DFT results

Within DFT-r2SCAN, tetragonal ThCr₂Si₂C (P4/mmm) (remark: the magnetic order is undecided) is found to have a largest atom-resolved magnetic moment of 1.40 Bohr magnetons, a magnetic polarization J of 0.00 T, an absolute value of the spin polarization at EF of 0.00 % and an E(lowest non-FM order) − E(FM) of -1 meV per magnetic atom.

Within DFT-r2SCAN, Ti6Co7Al16 (Fm-3m) is found to have a largest atom-resolved magnetic moment of 0.32 Bohr magnetons, a magnetic polarization J of 0.11 T and an absolute value of the spin polarization at EF of 51 %.

Within DFT-r2SCAN, orthorhombic nickel titanium oxide NiTi₂O₅ (Cmcm) is found to have a largest atom-resolved magnetic moment of 1.62 Bohr magnetons, a magnetic polarization J of 0.00 T and an E(lowest non-FM order) − E(FM) of -4 meV per magnetic atom.

Within r2SCAN+U, triclinic sodium cobalt fluoride Na₅Co₃F₁₂ (P-1) is found to have a largest atom-resolved magnetic moment of 3.13 Bohr magnetons, a magnetic polarization J of 0.20 T and an E(lowest non-FM order) − E(FM) of -26 meV per magnetic atom.

tetragonal intermetallic ReNi (P4/mmm) was studied in DFT-r2SCAN (remark: the magnetic order is undecided), where its largest atom-resolved magnetic moment equals 0.21 Bohr magnetons, its magnetic polarization J equals 0.13 T, its absolute value of the spin polarization at EF equals 26 % and its E(lowest non-FM order) − E(FM) equals 1 meV per magnetic atom.

tetragonal intermetallic MnNi₂ (I4₁/amd) was studied in DFT-r2SCAN (remark: the magnetic order is undecided), where its largest atom-resolved magnetic moment equals 3.56 Bohr magnetons, its magnetic polarization J equals 1.65 T, its absolute value of the spin polarization at EF equals 35 % and its E(lowest non-FM order) − E(FM) equals 2 meV per magnetic atom.

monoclinic CrTaO₄ (chromium tantalate) (C2/m) was studied in r2SCAN+U, where its largest atom-resolved magnetic moment equals 2.38 Bohr magnetons, its magnetic polarization J equals 0.00 T and its E(lowest non-FM order) − E(FM) equals -1 meV per magnetic atom.

cubic intermetallic TbHoFe₄ (F-43m) was studied in DFT-r2SCAN (remark: 4f moments left out), where its largest atom-resolved magnetic moment equals 2.55 Bohr magnetons, its magnetic polarization J equals 0.91 T, its absolute value of the spin polarization at EF equals 73 % and its E(lowest non-FM order) − E(FM) equals 76 meV per magnetic atom.